First-principles data

At the PBEsol level, GeS3Sc6Te2 (space group C2) shows a volume per atom of 20.1 Å^3/atom.
According to HSE06, Nb4Co3IrPb4 (space group P-43m) (remark: doubtful) has a reciprocal of the direction-averaged inverse hole effective mass of 0.462 mₑ.
At the PET-OMat-S (machine-learned potential) level, a (001) slab of Cr3V (space group Cmcm) (8.1 Å thick film) shows a surface energy γ of 3.09 J/m^2.
According to HSE12, the neutral Se_Te defect in a sheet of BiCuSeTe (periodic cell with 32 atoms) has an IP of 5.53 eV.